First-principles data

Task: estimate the GGA-PBEsol result for the band of the Si-Si stretch of SiH3 bonded to Si (mixed with the motion of the slab's own bonds; Si-Si stretch of SiH2 bonded to two Si; one mode per cell) at the reacting site before the step Si2H5* → SiH* + SiH4(g) (at two bonded surface atoms (Si-Si2H5 and Si-H)) on Si(110) covered with hydrogen except at the reacting site (computational cell 1.3 nm² in area).
Answer: mean length of the stretching bonds 2.342 Å

Q: What does transition-state theory on HSE06-D3(BJ)//r2SCAN+rVV10 give for the etch step (*O)2SiF(OH) + HF(g) → (*O)SiF2(OH) + *OH (HF breaking the Si-O back bond) on a-SiO2 surface, OH coverage 4.1 nm⁻² (four-coordinate silicon site, initial bond distances 1.59 Å to fluorine and 1.59, 1.61 and 1.63 Å to oxygen, 1.45 nm² cell) (remark: r2SCAN+rVV10 missed its lab check on barriers; a higher saddle may lie on the way; one patch of a glass that a learned potential made; one site of one small amorphous model; the reference surface relaxed to a lower form; the surface is metastable, as it has a lower form)?
A: The log10 of the rate of crossing the barrier in s⁻¹ (from the gas at 1 Torr, per free site, 250 °C) is -2.7, the log10 of the rate of crossing the barrier in s⁻¹ (from the gas at 1 Torr, per free site, 600 °C) is -0.6, the log10 of the rate constant of crossing the barrier in s⁻¹ (from the adsorbed state, 25 °C) is -7.2, the log10 of the rate constant of crossing the barrier in s⁻¹ (from the adsorbed state, 250 °C) is 1.1 and the log10 of the rate constant of crossing the barrier in s⁻¹ (from the adsorbed state, 600 °C) is 5.5.

Task: estimate the harmonic transition-state theory on RPBE//rev-vdW-DF2 result for the reaction Al(CH3)3* + RuCl4* → Al(CH3)3Cl* + RuCl3* on Ru(0001) (remark: a bond is so stretched that an adsorbate may be little more than its pieces; only an estimate, as no saddle converged).
Answer: log10 of the backward rate constant in s⁻¹ (300 °C, per site at unit coverages) 6.1

Task: estimate the LAK on r2SCAN geometries result for an O atom (bonded to 1 In, 1 Ga and 1 Zn; to 2 In and 1 Zn without the defect; 1.89 Å from the defect) at an O vacancy (charge +2; the missing O was bonded to 2 In, 1 Ga and 1 Zn; nearest metals Ga at 2.0 Å, Zn at 2.0 Å, In at 2.2 Å, In at 2.7 Å and In at 2.8 Å) in low-density amorphous InGaZnO4 (5.53 g/cm³) (remark: such values missed their lab check; a learned potential made the glass).
Answer: quadrupole coupling C_Q of ¹⁷O 5.01 MHz

Q: What does r2SCAN+rVV10 give for initially bare rutile-phase TiO2(110) with O replaced by F (2 F per O) at an areal density of 5.2 O nm⁻² (periodic surface cell, 1.15 nm² in area) (remark: sensitive to the slab's thickness)?
A: The mean Bader charge before the modification (surface Ti bonded to 1 F of the added atoms) is 2.35 e, the mean Bader charge after the modification (surface Ti bonded to 1 F of the added atoms) is 2.38 e, the mean length of the intact back bonds to O before the modification (surface Ti bonded to 1 F of the added atoms) is 1.953 Å and the mean length of the intact back bonds to O after the modification (surface Ti bonded to 1 F of the added atoms) is 1.962 Å.

Q: What does HSE06 on r2SCAN geometries give for an O atom (bonded to 1 Ga and 3 Zn; 2.97 Å from the defect) at an O vacancy holding one H (charge +1; as H on metal; the missing O was bonded to 1 Ga and 3 Zn; nearest metals Zn at 1.7 Å, Zn at 1.8 Å, Zn at 2.6 Å, Ga at 3.2 Å and Ga at 3.2 Å) in amorphous Ga-Zn mixed oxide with a molar Ga-to-Zn ratio of 1:1 (remark: such values missed their lab check; a learned potential made the glass; includes a lasting rearrangement of the glass)?
A: The quadrupole coupling C_Q of ¹⁷O is 1.72 MHz.

Q: What does r²SCAN give for a freestanding (100) thin film (t = 1.73 nm) of Mo (molybdenum) (space group Im-3m) ([001] transport, 11 ML slab, 300 K) (remark: not checked against measurements)?
A: The ballistic conductance per width (Fermi level shifted by -0.2 eV) is 15.8 G₀/nm, the ballistic conductance per width (Fermi level shifted by -0.1 eV) is 17.2 G₀/nm, the ballistic conductance per width (Fermi level shifted by +0.1 eV) is 19.2 G₀/nm and the ballistic conductance per width (Fermi level shifted by +0.2 eV) is 20.8 G₀/nm.

Task: estimate the r²SCAN result for a Ga atom (bonded to 5 O; 3.15 Å from the defect) at an O vacancy holding two H (charge +2; as one H on metal and a hydroxyl; the missing O was bonded to 3 In; nearest metals In at 1.9 Å, In at 2.1 Å, In at 2.3 Å, In at 3.1 Å and Ga at 3.3 Å) in amorphous 2:1:1 indium-gallium-zinc oxide (remark: such values missed their lab check; a learned potential made the glass).
Answer: quadrupole coupling C_Q of ⁷¹Ga 17.3 MHz and field-gradient asymmetry η 0.29

Q: What does rev-vdW-DF2//r2SCAN+rVV10 give for the reaction [C4H10O3P]H* + Hf(OtBu)4 → [C4H10O3P]Hf(OtBu)3* + tBuOH (Hf(OtBu)4 = tetrakis(tert-butoxo)hafnium) at a full inhibitor layer of butylphosphonic acid (bound by BuPO3H2 + OH* → PC4H10O3* + H2O; 3.3 per nm²) on amorphous HfO2 surface bearing 6.7 OH groups per nm² (1.19 nm² of surface per supercell) (remark: not checked against measurements; crowded by its periodic images; one patch of a glass that a learned potential made)?
A: The activation barrier (from the adsorbed state) is 1.54 eV.

Q: What does HSE06 give for an interstitial Pd atom (Pd_i) in GaN (gallium(III) nitride) (remark: a lower state may be missing; this method missed its lab check on levels)?
A: The zero phonon line (electron capture at charge +1) is 2.12 eV, the relaxation energy (electron capture at charge +1) is 0.78 eV, the mean phonon energy (electron capture at charge +1) is 62 meV, the lower bound on the Huang Rhys factor (electron capture at charge +1) is 12.5, the classical barrier to nonradiative capture (electron capture at charge +1) is 0.58 eV and the emission peak if radiative (electron capture at charge +1) is 1.34 eV.

Task: estimate the transition-state theory on rev-vdW-DF2//r2SCAN+rVV10 result for the reaction WF6 → WF5* + F* at a full inhibitor layer of acetylacetone (enol) (bound by Hacac → C5H7O2* + ½ H2; 3.4 per nm²), less one molecule per cell, on bare TiN(100) (1.78 nm² cell, gas at 10 Pa) (remark: not checked against measurements; from a constrained structure, not a true saddle; its electronic state is in doubt; the adsorbed precursor is ionized, so this holds only at about one per cell; the rate leaves out the wait in a deeper state, so may be far too fast; the top may be a constrained point on the way into the layer; with estimated vibrations).
Answer: log10 of the net rate per site in s⁻¹, ignoring competing reactions (250 °C) 3.9, log10 of the net rate per site in s⁻¹, ignoring competing reactions (400 °C) 3.3 and log10 of the net rate per site in s⁻¹, ignoring competing reactions (550 °C) 2.9

Task: estimate the r2SCAN-D4/SMD//B3LYP-D4 result for the conversion of Si(OH)(CH3)(OSiH3)2 and H2O to CH4 and Si(OH)2(OSiH3)2 in an aqueous medium (purely implicit solvation in pure water, undissociated molecules at 1 M) (remark: checked against only a few measurements).
Answer: Gibbs energy of reaction at 25 °C -100.6 kJ/mol

Task: estimate the ωB97X-D3(BJ) result for the gas-phase silyl-transfer TS leading from the reactants TaF5 and Si2H6 to the products Ta(SiH3)F4 and SiH3F (on the singlet potential energy surface).
Answer: magnitude of the imaginary frequency 254 cm-1, Ta-H distance (additional bond between the two reactants) 2.14 Å, Ta-H Mayer bond order (additional bond between the two reactants) 0.24, Ta-Si distance (additional bond between the two reactants) 3.18 Å, Ta-Si Mayer bond order (additional bond between the two reactants) 0.14 and total Hirshfeld charge on the first reactant's atoms -0.16 e

Q: What does RPBE on r2SCAN geometries give for a Ru-on-N substitution (Ru_N) in WN (tungsten mononitride) (space group Pm-3m) (remark: not checked against measurements)?
A: The solution energy (against bulk Ru and N2) is 2.39 eV.

Task: estimate the PBEsol + a wind-force scattering model result for the exchange of a solute Fe atom with a neighboring Au vacancy in Au (gold) (space group Fm-3m) (2.92 Å hop along (0, 0.5, 0.5) in fractional coordinates) (remark: the same calculation in r2SCAN missed its lab check; the functionals differ widely).
Answer: electron-wind coefficient K, the wind's effective charge times the resistivity (negative if pushed along the electron flow) (current along the jump) -246 μΩ cm

Q: What does RPBE ΔSCF on r2SCAN+rVV10 geometries give for an As atom (bonded to 3 H, and to Ni of the surface) of intact adsorbed AsH3 on clean NiSi(010) (Pnma setting, b the shortest axis) (0.89 nm⁻² coverage) (remark: its lab check passed, but had no case like this; the thin slab distorts; the surface is metastable, as it has a lower form; its calibration, in a metal, may not carry over; at best metastable, as a reacted form is lower)?
A: The core-level As 3d5/2 binding energy (from the Fermi level, calibrated to one measured line) is 42.63 eV.